formula  case  functional  remark  result
(110)-oriented germanium in which every top surface atom carries one H atom  etch step (*Ge)(*GeH)2GeF + HF(g) → (*GeH)2GeF2 + *GeH (HF breaking the Ge-Ge back bond), 1.36 nm² cell  r²SCAN+rVV10  -  out-of-plane dipole change per cell at the transition state (relative to the surface before reaction, positive outwards) -0.11 e Å; Hirshfeld (stockholder) charge of the reacting fluorine atom in the activated complex -0.10 e; Hirshfeld (stockholder) charge of the reacting hydrogen atom in the activated complex 0.08 e; change in surface-normal dipole per cell with products adsorbed vs. the pre-reaction surface (outward positive) -0.28 e Å
clean a-Al2O3 surface  etch step *OH + *OH → *O + H2O(g) (H2O forming from OH and a neighbouring OH; once the site has reacted with 2 HF), at a site with one O that starts bonded to H at 0.97, Al at 1.86 and Al at 1.87 Å, whose 0.97 Å bond breaks, 1.11 nm² cell  r²SCAN+rVV10  one patch of a glass that a learned potential made  out-of-plane dipole change per cell at the transition state (relative to the surface before reaction, positive outwards) 0.30 e Å; E_HOMO of the reacted slab (E_vac = 0, any gas product removed) -7.47 eV; lowest unoccupied orbital energy ε_LUMO of the slab relative to E_vac (post-step, any volatile product removed) -3.11 eV; outward surface dipole change per cell from before to after the step, with any gas-phase product removed -0.22 e Å
(111)-oriented silicon in which every top surface atom carries one H atom  etch step (*Si)SiBr3 + HBr(g) → *SiH + SiBr4(g) (HBr breaking the last Si-Si back bond), 1.15 nm² cell  r²SCAN+rVV10  -  outward surface dipole change per cell from before to after the step, with any gas-phase product removed 0.18 e Å